First-principles data

Q: What does r2SCAN meta-GGA give for rock-salt germanium carbide in Fm-3m (remark: doubtful: it includes the strain energy of another functional's geometry)?
A: The relative energy E<sub>rel</sub> (reference: P63/mmc structure) is 406.6 meV/atom.

Task: estimate the rev-vdW-DF2 result for wurtzite boron nitride.
Answer: relative energy E<sub>rel</sub> (reference: P63/mmc structure) 11.60 meV/atom

Q: What does r2SCAN+rVV10 give for rhombohedral graphite (C) in R-3m (started as R-3m (form 2)) (remark: doubtful: it includes the strain energy of another functional's geometry)?
A: The relative energy E<sub>rel</sub> (reference: P63/mmc structure) is 0.29 meV/atom.

Task: estimate the r2SCAN meta-GGA result for γ-cuprous bromide in F-43m (initial symmetry I-4m2) (remark: doubtful: it includes the strain energy of another functional's geometry).
Answer: relative energy E<sub>rel</sub> (reference: P63/mmc structure) -56.47 meV/atom

Task: estimate the SevenNet-l3i5 (machine-learned potential) result for cubic BZO in Pm-3m (input structure: Amm2 (No. 38)).
Answer: relative energy E<sub>rel</sub> (reference: P63/mmc structure) -53.62 meV/atom

Q: What does PBE+D3(BJ) give for BaH2 in Pnma (remark: doubtful: it includes the strain energy of another functional's geometry)?
A: The relative energy E<sub>rel</sub> (reference: P63/mmc structure) is -13.67 meV/atom.

Task: estimate the PBE+D3(BJ) result for ZnS in P3m1.
Answer: relative energy E<sub>rel</sub> (reference: P63/mmc structure) 74.26 meV/atom

Task: estimate the DFT-LDA result for B1-molybdenum mononitride (remark: doubtful: it includes the strain energy of another functional's geometry).
Answer: relative energy E<sub>rel</sub> (reference: P63/mmc structure) 390.9 meV/atom

Task: estimate the DFT (PBE) result for low quartz (silicon dioxide).
Answer: relative energy E<sub>rel</sub> (reference: P63/mmc structure) -1.31 meV/atom

Task: estimate the DFT (PBEsol) result for antifluorite disodium oxide (remark: doubtful: it includes the strain energy of another functional's geometry).
Answer: relative energy E<sub>rel</sub> (reference: P63/mmc structure) -149.1 meV/atom

Task: estimate the r2SCAN+rVV10 result for indium(II) sulfide in C2/m.
Answer: relative energy E<sub>rel</sub> (reference: P63/mmc structure) -2.82 meV/atom

Task: estimate the Tersoff (force field) result for R8 germanium.
Answer: relative energy E<sub>rel</sub> (reference: P63/mmc structure) 387.1 meV/atom

Task: estimate the r2SCAN meta-GGA result for α-NaS in P-62m (remark: doubtful: it includes the strain energy of another functional's geometry).
Answer: relative energy E<sub>rel</sub> (reference: P63/mmc structure) 1.85 meV/atom

Q: What does DFT-LDA give for Mg in Fm-3m (remark: doubtful: it includes the strain energy of another functional's geometry)?
A: The relative energy E<sub>rel</sub> (reference: P63/mmc structure) is -2.36 meV/atom.

Task: estimate the DFT-LDA result for δ-hafnium mononitride (remark: doubtful: it includes the strain energy of another functional's geometry).
Answer: relative energy E<sub>rel</sub> (reference: P63/mmc structure) -30.25 meV/atom

Q: What does DFT (PBE) give for disodium telluride in Pnma?
A: The relative energy E<sub>rel</sub> (reference: P63/mmc structure) is -44.55 meV/atom.